Simulation summary

r2SCAN predicts that Pt₃IrNb₁₂ (Pmmm) has a plasma energy ħω_p of 2.42 eV, a root-mean-square Fermi velocity of 1.88 ×10⁵ m/s, a product of resistivity and mean free path of 17.9 ×10⁻¹⁶ Ω m², a smallest principal plasma frequency of 2.23 eV, a largest principal value of ωp of 2.52 eV and a ρ0λ along the best axis of 16.3 ×10⁻¹⁶ Ω m².
r2SCAN gives MnAu3Zn2 (P4/mmm) a plasma energy ħω_p of 7.59 eV, a root-mean-square Fermi velocity of 11.1 ×10⁵ m/s, a product of resistivity and mean free path of 9.95 ×10⁻¹⁶ Ω m², a smallest principal plasma frequency of 6.88 eV, a largest principal value of ωp of 7.92 eV and a ρ0λ along the best axis of 9.25 ×10⁻¹⁶ Ω m².
r2SCAN predicts that Ga₇AgBa₂ (P-4m2) has a plasma energy ħω_p of 4.22 eV, a root-mean-square Fermi velocity of 6.75 ×10⁵ m/s, a product of resistivity and mean free path of 19.8 ×10⁻¹⁶ Ω m², a smallest principal plasma frequency of 2.90 eV, a largest principal value of ωp of 4.75 eV and a ρ0λ along the best axis of 15.9 ×10⁻¹⁶ Ω m².
r2SCAN gives Ni₂BaGe₂ (Pnma) a plasma energy ħω_p of 2.38 eV, a root-mean-square Fermi velocity of 3.56 ×10⁵ m/s, a product of resistivity and mean free path of 35.8 ×10⁻¹⁶ Ω m², a smallest principal plasma frequency of 1.96 eV, a largest principal value of ωp of 3.01 eV and a ρ0λ along the best axis of 27.2 ×10⁻¹⁶ Ω m².
r2SCAN predicts that Al₅Ir₃La₂ (Ibam) has a plasma energy ħω_p of 2.39 eV, a root-mean-square Fermi velocity of 2.78 ×10⁵ m/s, a product of resistivity and mean free path of 26.2 ×10⁻¹⁶ Ω m², a smallest principal plasma frequency of 2.08 eV, a largest principal value of ωp of 2.63 eV and a ρ0λ along the best axis of 21.9 ×10⁻¹⁶ Ω m².
r2SCAN gives La₅GeSi₂ (I4/mcm) a plasma energy ħω_p of 1.87 eV, a root-mean-square Fermi velocity of 2.51 ×10⁵ m/s, a product of resistivity and mean free path of 38.0 ×10⁻¹⁶ Ω m², a smallest principal plasma frequency of 1.63 eV, a largest principal value of ωp of 1.98 eV and a ρ0λ along the best axis of 33.4 ×10⁻¹⁶ Ω m².
r2SCAN gives Sc3WFe8 (R3m) a plasma energy ħω_p of 2.50 eV, a root-mean-square Fermi velocity of 2.44 ×10⁵ m/s, a product of resistivity and mean free path of 21.1 ×10⁻¹⁶ Ω m², a smallest principal plasma frequency of 2.17 eV, a largest principal value of ωp of 2.65 eV and a ρ0λ along the best axis of 19.1 ×10⁻¹⁶ Ω m².
r2SCAN predicts that GaPt₂Mg (I4/mmm) has a plasma energy ħω_p of 7.01 eV, a root-mean-square Fermi velocity of 11.9 ×10⁵ m/s, a product of resistivity and mean free path of 12.2 ×10⁻¹⁶ Ω m², a smallest principal plasma frequency of 5.44 eV, a largest principal value of ωp of 9.40 eV and a ρ0λ along the best axis of 6.81 ×10⁻¹⁶ Ω m².
r2SCAN predicts that ZnPt₂La₂ (P4/mbm) has a plasma energy ħω_p of 3.89 eV, a root-mean-square Fermi velocity of 4.58 ×10⁵ m/s, a product of resistivity and mean free path of 15.7 ×10⁻¹⁶ Ω m², a smallest principal plasma frequency of 3.81 eV, a largest principal value of ωp of 4.06 eV and a ρ0λ along the best axis of 13.4 ×10⁻¹⁶ Ω m².
r2SCAN gives ordered RhGa₀.₂Al₀.₈ (P4/mmm) a plasma energy ħω_p of 4.60 eV, a root-mean-square Fermi velocity of 6.79 ×10⁵ m/s, a product of resistivity and mean free path of 18.4 ×10⁻¹⁶ Ω m², a smallest principal plasma frequency of 4.50 eV, a largest principal value of ωp of 4.64 eV and a ρ0λ along the best axis of 18.0 ×10⁻¹⁶ Ω m².
r2SCAN predicts that Ir₃Mn (Pmm2) has a plasma energy ħω_p of 4.60 eV, a root-mean-square Fermi velocity of 4.21 ×10⁵ m/s, a product of resistivity and mean free path of 10.9 ×10⁻¹⁶ Ω m², a smallest principal plasma frequency of 3.50 eV, a largest principal value of ωp of 5.94 eV and a ρ0λ along the best axis of 7.18 ×10⁻¹⁶ Ω m².
r2SCAN gives In₃Pd₆Mg (P2₁/m) a plasma energy ħω_p of 5.11 eV, a root-mean-square Fermi velocity of 7.05 ×10⁵ m/s, a product of resistivity and mean free path of 14.3 ×10⁻¹⁶ Ω m², a smallest principal plasma frequency of 4.10 eV, a largest principal value of ωp of 6.16 eV and a ρ0λ along the best axis of 10.1 ×10⁻¹⁶ Ω m².
r2SCAN predicts that Ru₃Mn (Imm2) has a plasma energy ħω_p of 4.61 eV, a root-mean-square Fermi velocity of 3.76 ×10⁵ m/s, a product of resistivity and mean free path of 9.46 ×10⁻¹⁶ Ω m², a smallest principal plasma frequency of 3.41 eV, a largest principal value of ωp of 5.14 eV and a ρ0λ along the best axis of 7.97 ×10⁻¹⁶ Ω m².
r2SCAN gives Ag₃MgY₄ (Pmmm) a plasma energy ħω_p of 3.38 eV, a root-mean-square Fermi velocity of 3.78 ×10⁵ m/s, a product of resistivity and mean free path of 18.3 ×10⁻¹⁶ Ω m², a smallest principal plasma frequency of 2.98 eV, a largest principal value of ωp of 4.00 eV and a ρ0λ along the best axis of 13.5 ×10⁻¹⁶ Ω m².
r2SCAN predicts that Ir4Si5 (P21/m) has a plasma energy ħω_p of 3.53 eV, a root-mean-square Fermi velocity of 7.10 ×10⁵ m/s, a product of resistivity and mean free path of 29.1 ×10⁻¹⁶ Ω m², a smallest principal plasma frequency of 2.10 eV, a largest principal value of ωp of 5.06 eV and a ρ0λ along the best axis of 14.6 ×10⁻¹⁶ Ω m².
r2SCAN predicts that Al₁₁IrLa (C2/m) has a plasma energy ħω_p of 5.32 eV, a root-mean-square Fermi velocity of 7.00 ×10⁵ m/s, a product of resistivity and mean free path of 13.3 ×10⁻¹⁶ Ω m², a smallest principal plasma frequency of 4.28 eV, a largest principal value of ωp of 6.18 eV and a ρ0λ along the best axis of 10.1 ×10⁻¹⁶ Ω m².
r2SCAN gives Al₃InAg₄Sr₂ (P-4m2) a plasma energy ħω_p of 5.20 eV, a root-mean-square Fermi velocity of 7.28 ×10⁵ m/s, a product of resistivity and mean free path of 13.9 ×10⁻¹⁶ Ω m², a smallest principal plasma frequency of 3.95 eV, a largest principal value of ωp of 5.72 eV and a ρ0λ along the best axis of 11.2 ×10⁻¹⁶ Ω m².
r2SCAN gives delta-tantalum mononitride a plasma energy ħω_p of 10.62 eV, a root-mean-square Fermi velocity of 10.9 ×10⁵ m/s and a product of resistivity and mean free path of 4.91 ×10⁻¹⁶ Ω m².
r2SCAN gives AlCuBa (Pnma) a plasma energy ħω_p of 2.41 eV, a root-mean-square Fermi velocity of 3.82 ×10⁵ m/s, a product of resistivity and mean free path of 35.4 ×10⁻¹⁶ Ω m², a smallest principal plasma frequency of 1.64 eV, a largest principal value of ωp of 3.08 eV and a ρ0λ along the best axis of 24.1 ×10⁻¹⁶ Ω m².
r2SCAN+rVV10 predicts that SnMnNiSe₃ (P2₁/m) has a plasma energy ħω_p of 1.95 eV, a root-mean-square Fermi velocity of 3.03 ×10⁵ m/s, a product of resistivity and mean free path of 44.1 ×10⁻¹⁶ Ω m², a smallest principal plasma frequency of 1.13 eV, a largest principal value of ωp of 2.95 eV and a ρ0λ along the best axis of 20.0 ×10⁻¹⁶ Ω m².
r2SCAN gives Sn₃RhMg (C2/m) a plasma energy ħω_p of 3.48 eV, a root-mean-square Fermi velocity of 5.86 ×10⁵ m/s, a product of resistivity and mean free path of 25.4 ×10⁻¹⁶ Ω m², a smallest principal plasma frequency of 3.10 eV, a largest principal value of ωp of 3.69 eV and a ρ0λ along the best axis of 22.1 ×10⁻¹⁶ Ω m².
r2SCAN predicts that In₃PtMg₆ (Pnnm) has a plasma energy ħω_p of 4.91 eV, a root-mean-square Fermi velocity of 7.75 ×10⁵ m/s, a product of resistivity and mean free path of 16.7 ×10⁻¹⁶ Ω m², a smallest principal plasma frequency of 4.40 eV, a largest principal value of ωp of 5.66 eV and a ρ0λ along the best axis of 12.7 ×10⁻¹⁶ Ω m².
r2SCAN predicts that Sn₃AgBa₂ (Fmmm) has a plasma energy ħω_p of 1.23 eV, a root-mean-square Fermi velocity of 2.85 ×10⁵ m/s, a product of resistivity and mean free path of 101 ×10⁻¹⁶ Ω m², a smallest principal plasma frequency of 0.93 eV, a largest principal value of ωp of 1.57 eV and a ρ0λ along the best axis of 64.9 ×10⁻¹⁶ Ω m².
r2SCAN predicts that Pd₄MgSc₃ (R-3m) has a plasma energy ħω_p of 5.63 eV, a root-mean-square Fermi velocity of 6.11 ×10⁵ m/s, a product of resistivity and mean free path of 9.90 ×10⁻¹⁶ Ω m², a smallest principal plasma frequency of 5.62 eV, a largest principal value of ωp of 5.65 eV and a ρ0λ along the best axis of 9.88 ×10⁻¹⁶ Ω m².